DFT-LDA gives PtZrF6 (space group R-3) a density of states within about 0.2 eV of the Fermi energy of 0.885 states/eV per atom.

rVV10 gives TaTiNb4Si4 (space group No. 83) (+1% biaxial strain in (001), no Poisson relaxation) a density of states within about 0.2 eV of the Fermi energy of 0.571 states/eV per atom.

HSE06 hybrid DFT predicts that PdInO2 (space group P63/mmc) has a density of states within about 0.2 eV of the Fermi energy of 0.094 states/eV per atom.

vdW-DF-cx gives Ga3B2NAs4 (space group R3m) a density of states within about 0.2 eV of the Fermi energy of 0.064 states/eV per atom.